| Formula | Symmetry | Theory | Result |
|---|---|---|---|
| Tl2MnInO6 | P1 | r²SCAN | elastic stiffness constant C11 268 GPa; elastic stiffness constant C12 143 GPa; elastic stiffness constant C13 101 GPa; elastic stiffness constant C22 231 GPa; elastic stiffness constant C23 90.5 GPa; elastic stiffness constant C33 162 GPa |
| monoclinic Ag2In2S3Te | C2 | r2SCAN+rVV10 | elastic stiffness constant C44 17.6 GPa; elastic stiffness constant C55 12.4 GPa; elastic stiffness constant C66 20.7 GPa; elastic stiffness constant C15 -6.9 GPa; elastic stiffness constant C25 0.1 GPa; elastic stiffness constant C35 4.8 GPa |